First-principles data

TaNb6Mo3 (P21/m) by DFT (r2SCAN) → theoretical band gap with spin-orbit coupling 0.00 eV
C1 Cl2 Hf1 Zr1 (P3m1) by hybrid DFT (HSE06) → theoretical band gap with spin-orbit coupling 0.00 eV
Bi1 In2 Sb1 Te4 (P2/m) by r²SCAN+rVV10 → theoretical band gap with spin-orbit coupling 0.00 eV
Ir1 Ni3 (Pnma) by DFT (r2SCAN) → theoretical band gap with spin-orbit coupling 0.00 eV
Hf2 Ni1 (C2/m) by DFT (r2SCAN) → theoretical band gap with spin-orbit coupling 0.00 eV; vs experiment: Hf2 Ni1 (C16, I4/mcm): band gap = 0 eV (a metal, no gap)
Au1 Zn1 Zr1 (P-6m2) by DFT (r2SCAN) → theoretical band gap with spin-orbit coupling 0.00 eV
Ca2 Ge3 Ir4 Ti1 (P-4m2) by DFT (r2SCAN) → theoretical band gap with spin-orbit coupling 0.00 eV
Au1 Ni1 Se4 (P2/m) by DFT (r2SCAN) → theoretical band gap with spin-orbit coupling 0.00 eV
At2 Br1 Zr1 (Cmcm) by hybrid DFT (HSE06) → theoretical band gap with spin-orbit coupling 0.00 eV
Gd5Pt2In4 (Pbam) by DFT (r2SCAN) → theoretical band gap with spin-orbit coupling 0.00 eV
As3 In2 Rb2 (C2/m) by hybrid DFT (HSE06) → theoretical band gap with spin-orbit coupling 0.00 eV
Ir4 Sr1 Y1 (F-43m) by DFT (r2SCAN) → theoretical band gap with spin-orbit coupling 0.00 eV
Ba4 Ni1 O30 Ta10 (C2) by hybrid DFT (HSE06) → theoretical band gap with spin-orbit coupling 3.91 eV
Hf3Cu5 (P4/mmm) by DFT (r2SCAN) → theoretical band gap with spin-orbit coupling 0.00 eV
SrSbF (P21/m) by hybrid DFT (HSE06) → theoretical band gap with spin-orbit coupling 0.00 eV
La3 Li3 Pb1 Sn2 (P-62m) by hybrid DFT (HSE06) → theoretical band gap with spin-orbit coupling 0.00 eV